{"formula": "Pd2GeSi", "sg": "Pmn2_1", "case": "+2% equibiaxial strain in (100)", "xc": "DFT (PBEsol)", "density of states within about 0.2 eV of the Fermi energy [states/eV per atom]": 0.264, "E_strain [meV atom⁻¹]": 2.466, "average in-plane normal stress (+ tensile, − compressive) [GPa]": 1.768}
{"formula": "CsCl-type LiAu", "sg": "Pm-3m", "xc": "DFT-LDA", "density of states within about 0.2 eV of the Fermi energy [states/eV per atom]": 0.255, "mean carrier speed at the Fermi energy [10⁵ m/s]": 10.71}
{"formula": "CuBr2", "sg": "C2/m", "case": "+1.6% (001) biaxial strain, out-of-plane dimension fixed", "xc": "GFN1-xTB (tight binding)", "remark": "doubtful: it relaxed to a cell whose proportions differ from the given one's by over 8%", "density of states within about 0.2 eV of the Fermi energy [states/eV per atom]": 1.144, "mean carrier speed at the Fermi energy [10⁵ m/s]": 1.694, "E_strain [meV atom⁻¹]": 4.233, "average in-plane normal stress (+ tensile, − compressive) [GPa]": 1.373}
{"formula": "HfWN2", "sg": "P-6m2", "case": "+4.5% (0001) biaxial strain, out-of-plane dimension fixed", "xc": "DFT (PBE)", "density of states within about 0.2 eV of the Fermi energy [states/eV per atom]": 0.325, "mean carrier speed at the Fermi energy [10⁵ m/s]": 2.697}
{"formula": "CoPdSi2", "sg": "P2_1", "case": "uniaxial [100] strain of +2.4%", "xc": "DFT-LDA", "density of states within about 0.2 eV of the Fermi energy [states/eV per atom]": 0.408, "E_strain [meV atom⁻¹]": 3.122, "longitudinal stress in uniaxial tension (+) or compression (−) [GPa]": 3.305}
{"formula": "HfZrC2", "sg": "P4/mmm", "case": "uniaxial [100] strain of -3%", "xc": "rSCAN", "density of states within about 0.2 eV of the Fermi energy [states/eV per atom]": 0.120}
{"formula": "TaTe2", "sg": "R-3m", "xc": "DFT-LDA", "density of states within about 0.2 eV of the Fermi energy [states/eV per atom]": 0.651, "mean carrier speed at the Fermi energy [10⁵ m/s]": 4.930}
{"formula": "La2FeTiS6", "sg": "Fm-3m", "xc": "RPBE", "remark": "doubtful", "density of states within about 0.2 eV of the Fermi energy [states/eV per atom]": 0.193}
{"formula": "Cd2SeTe", "sg": "R-3m", "xc": "DFT (r2SCAN)", "density of states within about 0.2 eV of the Fermi energy [states/eV per atom]": 0.224, "mean carrier speed at the Fermi energy [10⁵ m/s]": 4.140}
{"formula": "Mn2Cu3", "sg": "C2/m", "case": "+3% (001) biaxial strain, out-of-plane dimension fixed", "xc": "DFT-LDA", "density of states within about 0.2 eV of the Fermi energy [states/eV per atom]": 0.743, "near-EF spin polarization [%]": -37.71, "largest local spin magnetic moment μ_spin [μB]": 3.264}
{"formula": "Ni2GaAl", "sg": "P4/mmm", "case": "+2% equibiaxial strain in (110)", "xc": "SCAN", "density of states within about 0.2 eV of the Fermi energy [states/eV per atom]": 0.444, "mean carrier speed at the Fermi energy [10⁵ m/s]": 6.573}
{"formula": "cubic TiC", "xc": "DFT (PBE)", "density of states within about 0.2 eV of the Fermi energy [states/eV per atom]": 0.150, "direction-averaged ωp [eV]": 3.622, "direction-averaged ρλ [10⁻¹⁶ Ω m²]": 23.12, "mean carrier speed at the Fermi energy [10⁵ m/s]": 5.675}
{"formula": "CrS", "sg": "P6_3/mmc", "expt.": "CrS (C2/c): ordered moment = 3.4 μB (for Cr, 77 K)", "xc": "DFT-LDA", "density of states within about 0.2 eV of the Fermi energy [states/eV per atom]": 1.204, "mean carrier speed at the Fermi energy [10⁵ m/s]": 1.841, "largest local spin magnetic moment μ_spin [μB]": 1.512}
{"formula": "HfTaS2Te2", "case": "free-standing 2D crystal", "xc": "DFT (PBEsol)", "density of states within about 0.2 eV of the Fermi energy [states/eV per atom]": 0.519}
{"formula": "TaWCo6", "sg": "P-6m2", "case": "+0.75% equibiaxial strain in (0001)", "xc": "DFT (PBE)", "density of states within about 0.2 eV of the Fermi energy [states/eV per atom]": 0.912}
{"formula": "beta-brass (CuZn)", "expt.": "shear modulus = 36.9 GPa (298 K, Hill average of single-crystal elastic constants, ultrasonic), C11 = 129 GPa (B2, single crystal, 298 K), C12 = 109.7 GPa (single crystal), C44 = 82.2 GPa (beta-brass, single crystal, 298 K, ultrasonic pulsing); CuZn (bcc): Young's modulus = 98.067 GPa (polycrystal)", "xc": "DFT (PBEsol)", "density of states within about 0.2 eV of the Fermi energy [states/eV per atom]": 0.244, "VRH shear modulus G [GPa]": 40.63, "E_VRH [GPa]": 111.3, "elastic stiffness c11 [GPa]": 152.7, "elastic stiffness c12 [GPa]": 137.3, "elastic stiffness c44 [GPa]": 101.5}
{"formula": "ZrTi2N2O", "sg": "I4mm", "case": "+1.5% biaxial strain in the (100) plane, other dimensions held", "xc": "DFT (PBEsol)", "density of states within about 0.2 eV of the Fermi energy [states/eV per atom]": 0.521, "E_strain [meV atom⁻¹]": 7.886, "average in-plane normal stress (+ tensile, − compressive) [GPa]": 7.750}
{"formula": "Li4CaCdGe2", "sg": "R-3m", "xc": "DFT (PBE)", "density of states within about 0.2 eV of the Fermi energy [states/eV per atom]": 0.239}
{"formula": "TaW2B6", "sg": "P6/mmm", "xc": "DFT-LDA", "density of states within about 0.2 eV of the Fermi energy [states/eV per atom]": 0.455}
{"formula": "Ta3WC4", "sg": "R-3m", "case": "at 10 GPa", "xc": "DFT (PBE)", "density of states within about 0.2 eV of the Fermi energy [states/eV per atom]": 0.327}
{"formula": "MoReS2Se2", "sg": "P-6m2", "case": "[1-100] axis strained by +1%, remaining dimensions unchanged", "xc": "PBE+D3(BJ)", "density of states within about 0.2 eV of the Fermi energy [states/eV per atom]": 0.414, "E_strain [meV atom⁻¹]": 0.882, "longitudinal stress in uniaxial tension (+) or compression (−) [GPa]": 1.714}
{"formula": "Hf2ZrWC4", "sg": "C2/m", "case": "-1.5% equibiaxial strain in (100)", "xc": "DFT (PBE)", "density of states within about 0.2 eV of the Fermi energy [states/eV per atom]": 0.291, "E_strain [meV atom⁻¹]": 9.513, "average in-plane normal stress (+ tensile, − compressive) [GPa]": -8.809}
{"formula": "LaCo2B2", "sg": "I4/mmm", "case": "-0.8% biaxial strain in the (001) plane", "xc": "DFT (PBEsol)", "density of states within about 0.2 eV of the Fermi energy [states/eV per atom]": 0.443, "E_strain [meV atom⁻¹]": 1.756, "average in-plane normal stress (+ tensile, − compressive) [GPa]": -2.681}
{"formula": "GeBiSbTe4", "sg": "R3m", "case": "[1-100] axis strained by +1.6%, remaining dimensions unchanged", "xc": "DFT-LDA", "remark": "doubtful", "density of states within about 0.2 eV of the Fermi energy [states/eV per atom]": 0.227}
{"formula": "TaNbN2", "sg": "Imm2", "case": "[001] axis strained by +3%, remaining dimensions unchanged", "xc": "SCAN", "remark": "doubtful", "density of states within about 0.2 eV of the Fermi energy [states/eV per atom]": 0.045}
{"formula": "TiAs", "sg": "P63/mmc", "case": "+1% biaxial strain in the (0001) plane", "xc": "DFT (PBE)", "density of states within about 0.2 eV of the Fermi energy [states/eV per atom]": 0.490, "E_strain [meV atom⁻¹]": 1.748, "average in-plane normal stress (+ tensile, − compressive) [GPa]": 1.718}
{"formula": "HgGaTe2", "sg": "R-3m", "xc": "DFT (r2SCAN)", "remark": "doubtful", "density of states within about 0.2 eV of the Fermi energy [states/eV per atom]": 0.198}
{"formula": "PbSi3C2Ge2", "sg": "Cmm2", "case": "uniaxial [001] strain of -2%", "xc": "revPBE", "density of states within about 0.2 eV of the Fermi energy [states/eV per atom]": 0.265}
{"formula": "Rb2WCl6", "sg": "Fm-3m", "case": "at 1.5 GPa", "xc": "DFT (PBE)", "density of states within about 0.2 eV of the Fermi energy [states/eV per atom]": 1.196}
{"formula": "TaPtS4", "sg": "P2/m", "xc": "LDA (VWN)", "density of states within about 0.2 eV of the Fermi energy [states/eV per atom]": 0.566}
{"formula": "LiNbS3", "sg": "R-3c", "case": "at 16 GPa", "xc": "DFT (PBEsol)", "remark": "doubtful", "density of states within about 0.2 eV of the Fermi energy [states/eV per atom]": 0.107}
{"formula": "Ag3Zn3SnGe", "sg": "Pm", "xc": "DFT (PBEsol)", "density of states within about 0.2 eV of the Fermi energy [states/eV per atom]": 0.286}